Calculated properties

## AgCmS₂ (space group P2₁/c)
r2SCAN results
electron mass (along b): 0.42 m_e
electron mass (at 11° from a): 0.46 m_e
electron mass (at 11° from the normal to the ab plane): 1.2 m_e

## C4H9N3O6 (space group P1)
r²SCAN+rVV10 results
electron mass (at 20° from [1−10]): 9.7 m_e
electron mass (at 3° from [110]): 14 m_e

## PdRuF6 (space group P-31c)
r2SCAN results
electron mass (in the ab plane): 9.1 m_e
electron mass (along c): 5.6 m_e

## RbEu(SO₄)₂ (space group C2/c)
r2SCAN results
electron mass (along c): 8.1 m_e
electron mass (along b): 15 m_e

## Li2Y2USe6 (space group C2/m)
r²SCAN+rVV10 results
electron mass (at 4° from a): 2.6 m_e
electron mass (along b): 4.4 m_e
electron mass (at 4° from the normal to the ab plane): 18 m_e

## K₂Cu₃RuF₁₂ (space group C2)
r2SCAN results
electron mass (at 4° from a): 13 m_e
electron mass (along b): 22 m_e

## Sr3B2S6 (space group C2/c)
r2SCAN results
electron mass (at 2° from the normal to the bc plane): 1.2 m_e
electron mass (along b): 1.5 m_e
electron mass (at 2° from c): 6.2 m_e

## RbInI4 (space group R3c)
r²SCAN+rVV10 results
electron mass (in the ab plane): 1.0 m_e
electron mass (along c): 1.2 m_e

## La₃BeInS₇ (space group P6₃)
r2SCAN results
electron mass (in the ab plane): 8.4 m_e
electron mass (along c): 2.0 m_e

## SrCa2BiP (space group P4/mmm)
r²SCAN+rVV10 results
electron mass (in the ab plane): 0.14 m_e
electron mass (along c): 0.049 m_e

## LaMoN₃ (space group C2/c)
r2SCAN results
electron mass (at 5° from c): 1.2 m_e
electron mass (at 5° from the normal to the bc plane): 3.9 m_e
electron mass (along b): 4.8 m_e

## C₈H₂Br₄S₂ (space group C2/c)
r²SCAN+rVV10 results
electron mass (along c): 0.60 m_e
electron mass (along b): 7.7 m_e
electron mass (normal to the bc plane): 48 m_e